First-principles data

| Compound | Symmetry | System | Functional | Remark | Result |
|---|---|---|---|---|---|
| BaSrNi2Si2 | P4mm, no. 99 | - | DFT (PBEsol) | - | wavenumber of the lowest-lying optical phonon at the Brillouin zone centre (negative if imaginary) 70.70 cm⁻¹; ρ_ph(300 K) in the ab plane 26.60 micro-ohm cm; e-ph resistivity at 300 K (I ∥ c) 59.28 micro-ohm cm; electron-phonon coupling constant λ 0.375; electronic mean free path at T = 300 K 5.536 nm |
| Nb2CrMn | Fm-3m, no. 225 | uniaxially strained by +2% along [001] | PET-OMat-S (machine-learned potential) | - | wavenumber of the lowest-lying optical phonon at the Brillouin zone centre (negative if imaginary) 211.0 cm⁻¹ |
| GaAl2B2Sb5 | Imm2, no. 44 | - | DFT (PBEsol) | - | wavenumber of the lowest-lying optical phonon at the Brillouin zone centre (negative if imaginary) 43.35 cm⁻¹; mean κ_lat (T = 300 K) 16.25 W m-1 K-1; directionally averaged lattice thermal conductivity at 300 K without isotope scattering 16.82 W m-1 K-1 |
| RuO4 | C2/c | at 1.5 GPa | HSE06+D3 | - | wavenumber of the lowest-lying optical phonon at the Brillouin zone centre (negative if imaginary) 53.13 cm⁻¹ |
| La2CdSi | Fm-3m, no. 225 | - | optB88-vdW | - | wavenumber of the lowest-lying optical phonon at the Brillouin zone centre (negative if imaginary) 108.8 cm⁻¹ |
| ZrCoNiZn | F-43m, no. 216 | - | DFT (PBEsol) | - | wavenumber of the lowest-lying optical phonon at the Brillouin zone centre (negative if imaginary) 160.1 cm⁻¹ |
| ε1-Cu3Ge | - | +3% (010) biaxial strain | HSE06 hybrid DFT | - | wavenumber of the lowest-lying optical phonon at the Brillouin zone centre (negative if imaginary) 86.31 cm⁻¹ |
| ZnAl2SnO6 | R3, no. 146 | - | MACE-MPA-0 (machine-learned potential) | - | wavenumber of the lowest-lying optical phonon at the Brillouin zone centre (negative if imaginary) 135.5 cm⁻¹ |
| Ta4CuAg2 | Cmmm | - | PET-OMat-S (machine-learned potential) | - | wavenumber of the lowest-lying optical phonon at the Brillouin zone centre (negative if imaginary) 75.12 cm⁻¹ |
| NiCu3Al2 | P-3m1 | - | HSE06 hybrid DFT | - | wavenumber of the lowest-lying optical phonon at the Brillouin zone centre (negative if imaginary) 68.19 cm⁻¹ |
| rocksaline MgMoN2 | - | under +2.25% shear between [0001] and [11-20] | r2SCAN meta-GGA | - | wavenumber of the lowest-lying optical phonon at the Brillouin zone centre (negative if imaginary) 122.5 cm⁻¹; average high-frequency dielectric constant 11.17; static refractive index n(0) averaged over directions 3.342 |
| CdZnI3Br | P1 | - | rVV10 | - | wavenumber of the lowest-lying optical phonon at the Brillouin zone centre (negative if imaginary) 25.64 cm⁻¹ |
| CdPt5As | P4/mmm, no. 123 | - | PET-OMat-S (machine-learned potential) | - | wavenumber of the lowest-lying optical phonon at the Brillouin zone centre (negative if imaginary) 58.73 cm⁻¹ |
| HfRuAl2 | F-43m, no. 216 | - | r2SCAN meta-GGA | - | wavenumber of the lowest-lying optical phonon at the Brillouin zone centre (negative if imaginary) 157.6 cm⁻¹ |
| BaAuZn2Si | I4mm | - | DFT (PBEsol) | - | wavenumber of the lowest-lying optical phonon at the Brillouin zone centre (negative if imaginary) 80.92 cm⁻¹; ρ_ph(300 K) in the ab plane 19.66 micro-ohm cm; e-ph resistivity at 300 K (I ∥ c) 15.11 micro-ohm cm; electron-phonon coupling constant λ 0.415; electronic mean free path at T = 300 K 8.732 nm |
| ZrTaW8 | P-1, no. 2 | - | EAM (force field) | - | wavenumber of the lowest-lying optical phonon at the Brillouin zone centre (negative if imaginary) 105.3 cm⁻¹ |
| Mg3ZnSTe3 | R3m | - | DFT (PBEsol) | - | wavenumber of the lowest-lying optical phonon at the Brillouin zone centre (negative if imaginary) 54.19 cm⁻¹ |
| Ca2ZnO3 | C2/m | - | rigid-ion Morse (force field) | - | wavenumber of the lowest-lying optical phonon at the Brillouin zone centre (negative if imaginary) 90.55 cm⁻¹ |
| MnAlTe | F-43m, no. 216 | - | MACE-MPA-0 (machine-learned potential) | not the ground state | wavenumber of the lowest-lying optical phonon at the Brillouin zone centre (negative if imaginary) 42.30 cm⁻¹ |
| Mo2NiGa | F-43m, no. 216 | fixed Fe2NiGa cell | DFT (PBEsol) | - | wavenumber of the lowest-lying optical phonon at the Brillouin zone centre (negative if imaginary) 217.9 cm⁻¹ |
| ZnY2O4 | Cmcm, no. 63 | - | r2SCAN meta-GGA | - | wavenumber of the lowest-lying optical phonon at the Brillouin zone centre (negative if imaginary) -99.53 cm⁻¹; average high-frequency dielectric constant 4.319; static refractive index n(0) averaged over directions 2.078 |
| TiIrP | F-43m, no. 216 | under 2 GPa pressure | SevenNet-0 (machine-learned potential) | - | wavenumber of the lowest-lying optical phonon at the Brillouin zone centre (negative if imaginary) 162.0 cm⁻¹ |
| CdAl4As4S | R3m, no. 160 | -0.5% (10-10) biaxial strain | DFT (PBEsol) | - | wavenumber of the lowest-lying optical phonon at the Brillouin zone centre (negative if imaginary) 39.01 cm⁻¹; average high-frequency dielectric constant 8.857; static refractive index n(0) averaged over directions 2.976 |
| Cd2Mn2SeTe3 | P3m1, no. 156 | - | r2SCAN meta-GGA | not the ground state | wavenumber of the lowest-lying optical phonon at the Brillouin zone centre (negative if imaginary) 24.58 cm⁻¹ |